With MACE-MPA-0 (machine-learned potential), we obtain for Mo1 Nb1 Ni1 Pt1 [Pmmm, no. 47] a GH of 101.2 GPa, an isotropic Young's modulus in the Voigt–Reuss–Hill (VRH) scheme of 267.0 GPa, a Voigt-Reuss-Hill Poisson ratio ν_VRH of 0.320, a longitudinal sound velocity vl (polycrystalline) of 5.569 km/s, a transverse wave speed cT in a polycrystalline solid of 2.867 km/s and a Debye temperature from elastic wave velocities of 388.1 K.

With MACE-MPA-0 (machine-learned potential), we obtain for Rh4Pt6Ni2CuAu3 [P1] a GH of 60.41 GPa, an isotropic Young's modulus in the Voigt–Reuss–Hill (VRH) scheme of 165.0 GPa, a Voigt-Reuss-Hill Poisson ratio ν_VRH of 0.366, a longitudinal sound velocity vl (polycrystalline) of 4.186 km/s, a transverse wave speed cT in a polycrystalline solid of 1.925 km/s and a Debye temperature from elastic wave velocities of 261.9 K.

With PET-OMat-S (machine-learned potential), we obtain for Cs1 P1 Rb1 Sb1 Zn2 [P-3m1, no. 164] a GH of 17.59 GPa, an isotropic Young's modulus in the Voigt–Reuss–Hill (VRH) scheme of 43.25 GPa, an elastic modulus C11 of 72.51 GPa, an elastic modulus C12 of 19.31 GPa, an elastic modulus C13 of 8.71 GPa and an elastic modulus C33 of 37.30 GPa.

With SevenNet-0 (machine-learned potential), we obtain for YAg [Cmcm] a GH of 15.51 GPa, an isotropic Young's modulus in the Voigt–Reuss–Hill (VRH) scheme of 43.12 GPa, a Voigt-Reuss-Hill Poisson ratio ν_VRH of 0.390, a longitudinal sound velocity vl (polycrystalline) of 3.610 km/s, a transverse wave speed cT in a polycrystalline solid of 1.535 km/s and a Debye temperature from elastic wave velocities of 177.1 K.

Calculations on Ti2TlN [R3m] with MACE-MPA-0 (machine-learned potential) yield a GH of 72.01 GPa, an isotropic Young's modulus in the Voigt–Reuss–Hill (VRH) scheme of 185.0 GPa, an elastic modulus C11 of 271.2 GPa, an elastic modulus C12 of 97.33 GPa, an elastic modulus C13 of 69.49 GPa and an elastic modulus C33 of 273.4 GPa.

Calculations on Ir3 Ti5 [Im-3m, no. 229] with PET-OMat-S (machine-learned potential) yield a GH of 71.97 GPa, an isotropic Young's modulus in the Voigt–Reuss–Hill (VRH) scheme of 191.6 GPa, an elastic modulus C11 of 265.7 GPa, an elastic modulus C12 of 150.1 GPa, an elastic modulus C44 of 83.32 GPa and a Voigt-Reuss-Hill Poisson ratio ν_VRH of 0.331.

With PET-OMat-S (machine-learned potential), we obtain for Fe3 Ni2 Y1 [P6/mmm, no. 191] a GH of 55.14 GPa, an isotropic Young's modulus in the Voigt–Reuss–Hill (VRH) scheme of 139.4 GPa, an elastic modulus C11 of 162.4 GPa, an elastic modulus C12 of 53.76 GPa, an elastic modulus C13 of 62.86 GPa and an elastic modulus C33 of 213.2 GPa.

Calculations on Ta5WRu4 [P4/mmm] with PET-OMat-S (machine-learned potential) (remark: doubtful: the cell is unstable against strain in DFT) yield a GH of 56.95 GPa, an isotropic Young's modulus in the Voigt–Reuss–Hill (VRH) scheme of 158.6 GPa, an elastic modulus C11 of 288.7 GPa, an elastic modulus C12 of 244.9 GPa, an elastic modulus C13 of 199.5 GPa and an elastic modulus C33 of 348.5 GPa.

With r²SCAN+rVV10, we obtain for α-GeSe [Pnma] (at 2 GPa) a GH of 25.84 GPa, an isotropic Young's modulus in the Voigt–Reuss–Hill (VRH) scheme of 64.09 GPa, a ΔH relative to the NaCl-type structure of -24.95 meV atom⁻¹ and a Voigt-Reuss-Hill Poisson ratio ν_VRH of 0.240.

With SevenNet-l3i5 (machine-learned potential), we obtain for Ca1 Cu3 Te4 [P-43m, no. 215] a GH of 11.26 GPa, an isotropic Young's modulus in the Voigt–Reuss–Hill (VRH) scheme of 30.86 GPa, an elastic modulus C11 of 59.15 GPa, an elastic modulus C12 of 30.12 GPa, an elastic modulus C44 of 9.48 GPa and a Voigt-Reuss-Hill Poisson ratio ν_VRH of 0.371.

Calculations on Cd5 S3 Te3 Zn1 [Cm, no. 8] with Stillinger-Weber (force field) yield a GH of 27.37 GPa, an isotropic Young's modulus in the Voigt–Reuss–Hill (VRH) scheme of 70.01 GPa, a Voigt-Reuss-Hill Poisson ratio ν_VRH of 0.279, a longitudinal sound velocity vl (polycrystalline) of 4.055 km/s, a transverse wave speed cT in a polycrystalline solid of 2.244 km/s and a Debye temperature from elastic wave velocities of 244.6 K.

With GGA-PBEsol, we obtain for RbNaPb2Sb2 [P3m1] a GH of 10.68 GPa, an isotropic Young's modulus in the Voigt–Reuss–Hill (VRH) scheme of 27.37 GPa, an elastic modulus C11 of 39.63 GPa, an elastic modulus C12 of 15.26 GPa, an elastic modulus C13 of 15.35 GPa and an elastic modulus C33 of 23.31 GPa.

With SevenNet-0 (machine-learned potential), we obtain for potassium hexafluoroiridate(V) [R-3m, no. 166] a GH of 3.41 GPa, an isotropic Young's modulus in the Voigt–Reuss–Hill (VRH) scheme of 9.57 GPa, an elastic modulus C11 of 19.33 GPa, an elastic modulus C12 of 16.21 GPa, an elastic modulus C13 of 10.79 GPa and an elastic modulus C33 of 36.34 GPa.

Calculations on Nb1 Sb1 Sc2 [Ama2, no. 40] with PET-OMAD-S (machine-learned potential) yield a GH of 25.59 GPa, an isotropic Young's modulus in the Voigt–Reuss–Hill (VRH) scheme of 70.00 GPa, a Voigt-Reuss-Hill Poisson ratio ν_VRH of 0.368, a longitudinal sound velocity vl (polycrystalline) of 4.406 km/s, a transverse wave speed cT in a polycrystalline solid of 2.016 km/s and a Debye temperature from elastic wave velocities of 248.9 K.

With GGA-PBEsol, we obtain for Al1 Cu2 In1 O4 [R-3m, no. 166] a GH of 49.08 GPa, an isotropic Young's modulus in the Voigt–Reuss–Hill (VRH) scheme of 132.9 GPa, an elastic modulus C11 of 199.3 GPa, an elastic modulus C12 of 86.41 GPa and an elastic modulus C13 of 112.0 GPa.

Calculations on C2 N3 Ti4 V1 [R3m, no. 160] with PET-OMat-S (machine-learned potential) yield a GH of 170.1 GPa, an isotropic Young's modulus in the Voigt–Reuss–Hill (VRH) scheme of 418.4 GPa, an elastic modulus C11 of 477.7 GPa, an elastic modulus C12 of 145.5 GPa, an elastic modulus C13 of 152.6 GPa and an elastic modulus C33 of 469.8 GPa.

Calculations on MgCdPbSnTe4 [P2/m] with MACE-MPA-0 (machine-learned potential) yield a GH of 19.21 GPa, an isotropic Young's modulus in the Voigt–Reuss–Hill (VRH) scheme of 49.95 GPa, a Voigt-Reuss-Hill Poisson ratio ν_VRH of 0.300, a longitudinal sound velocity vl (polycrystalline) of 3.213 km/s, a transverse wave speed cT in a polycrystalline solid of 1.717 km/s and a Debye temperature from elastic wave velocities of 181.8 K.

With MACE-MPA-0 (machine-learned potential), we obtain for Bi1 La1 Lu1 P1 [R3m, no. 160] a GH of 35.05 GPa, an isotropic Young's modulus in the Voigt–Reuss–Hill (VRH) scheme of 89.62 GPa, an elastic modulus C11 of 108.7 GPa, an elastic modulus C12 of 37.62 GPa, an elastic modulus C13 of 54.41 GPa and an elastic modulus C33 of 96.01 GPa.

Calculations on Al2 In1 Sb3 [Imm2, no. 44] with r²SCAN yield a GH of 28.86 GPa, an isotropic Young's modulus in the Voigt–Reuss–Hill (VRH) scheme of 72.99 GPa, a Voigt-Reuss-Hill Poisson ratio ν_VRH of 0.265, an estimated Vickers hardness (empirical correlation) of 4.358 GPa and a longitudinal sound velocity vl (polycrystalline) of 4.367 km/s.

With PET-OMat-S (machine-learned potential), we obtain for K1 La1 Te4 [P4/nbm, no. 125] a GH of 12.62 GPa, an isotropic Young's modulus in the Voigt–Reuss–Hill (VRH) scheme of 32.10 GPa, an elastic modulus C11 of 46.05 GPa, an elastic modulus C12 of 27.25 GPa, an elastic modulus C13 of 10.76 GPa and an elastic modulus C33 of 31.34 GPa.

Calculations on Co4 Nb1 Ti1 [F-43m, no. 216] with MACE-MPA-0 (machine-learned potential) yield a GH of 67.00 GPa, an isotropic Young's modulus in the Voigt–Reuss–Hill (VRH) scheme of 181.1 GPa, an elastic modulus C11 of 278.5 GPa, an elastic modulus C12 of 165.1 GPa, an elastic modulus C44 of 74.90 GPa and a Voigt-Reuss-Hill Poisson ratio ν_VRH of 0.351.

With DFT-LDA, we obtain for Ba2SrSb2 [P-3m1] a GH of 13.07 GPa, an isotropic Young's modulus in the Voigt–Reuss–Hill (VRH) scheme of 34.52 GPa, an elastic modulus C11 of 51.47 GPa, an elastic modulus C12 of 29.50 GPa, an elastic modulus C13 of 18.94 GPa and an elastic modulus C33 of 51.76 GPa.

With MACE-MPA-0 (machine-learned potential), we obtain for Al5 As3 Bi3 In1 [P3m1, no. 156] a GH of 19.06 GPa, an isotropic Young's modulus in the Voigt–Reuss–Hill (VRH) scheme of 50.70 GPa, an elastic modulus C11 of 75.09 GPa, an elastic modulus C12 of 34.97 GPa, an elastic modulus C13 of 34.46 GPa and an elastic modulus C33 of 91.25 GPa.

Calculations on Au1 In1 Ni2 [P4/mmm, no. 123] with PET-OMat-S (machine-learned potential) yield a GH of 54.95 GPa, an isotropic Young's modulus in the Voigt–Reuss–Hill (VRH) scheme of 146.1 GPa, an elastic modulus C11 of 213.4 GPa, an elastic modulus C12 of 96.17 GPa, an elastic modulus C13 of 123.0 GPa and an elastic modulus C33 of 173.6 GPa.